Computed values

* NaMnP (No. 129), absolute temperature 600 K: DFT-r2SCAN median speed of heat-carrying phonons along the lowest-κ direction 1.9 km/s, median lifetime of phonons carrying heat along the worst-conducting direction 6.0 ps
* Na2GeTeO6 (P-31c), at 300 K: DFT-r2SCAN median group speed of heat-carrying modes in the direction of best heat conduction 2.8 km/s, κ-weighted median phonon lifetime for transport along the most conductive direction 8.2 ps
* Ba2MnO4 (No. 139), absolute temperature 300 K: r2SCAN+U median group speed of heat-carrying modes in the direction of best heat conduction 2.5 km/s, κ-weighted median phonon lifetime for transport along the most conductive direction 5.4 ps
* ordered In0.5Ga1.5O3 (No. 8), absolute temperature 600 K: DFT-r2SCAN median group speed of heat-carrying modes in the direction of best heat conduction 2.1 km/s, κ-weighted median phonon lifetime for transport along the most conductive direction 1.1 ps
* ordered RhTeI0.5Br0.5 (No. 8), absolute temperature 600 K: r2SCAN+rVV10 median group speed of heat-carrying modes in the direction of best heat conduction 1.6 km/s, κ-weighted median phonon lifetime for transport along the most conductive direction 8.1 ps
* Nb3Te4 (No. 176), absolute temperature 300 K: r2SCAN+rVV10 median speed of heat-carrying phonons along the lowest-κ direction 1.6 km/s, median lifetime of phonons carrying heat along the worst-conducting direction 24 ps
* NiAu2GaO6 (No. 15), absolute temperature 300 K: r2SCAN+U median speed of heat-carrying phonons along the lowest-κ direction 1.6 km/s, median lifetime of phonons carrying heat along the worst-conducting direction 19 ps
* Sr2CuO2Cl2 (strontium copper oxychloride) (No. 139), absolute temperature 600 K: DFT-r2SCAN median group speed of heat-carrying modes in the direction of best heat conduction 2.5 km/s, κ-weighted median phonon lifetime for transport along the most conductive direction 2.3 ps
* Ni5O8 (R-3m), at 600 K: r2SCAN+U median speed of heat-carrying phonons along the lowest-κ direction 2.5 km/s, median lifetime of phonons carrying heat along the worst-conducting direction 15 ps
* BaGd2Se4 (No. 62), absolute temperature 300 K: r2SCAN+rVV10 median group speed of heat-carrying modes in the direction of best heat conduction 1.3 km/s, κ-weighted median phonon lifetime for transport along the most conductive direction 9.9 ps
* SrYAgSe2S (Cmcm), at 300 K: DFT-r2SCAN median group speed of heat-carrying modes in the direction of best heat conduction 1.6 km/s, κ-weighted median phonon lifetime for transport along the most conductive direction 5.6 ps
* Cs2CoFeS4 (No. 70), absolute temperature 300 K: r2SCAN+rVV10 (remark: These force constants put the top of the spectrum at 387 cm⁻¹, where frozen waves give 444, so the fit is doubtful) median speed of heat-carrying phonons along the lowest-κ direction 1.1 km/s, median lifetime of phonons carrying heat along the worst-conducting direction 7.3 ps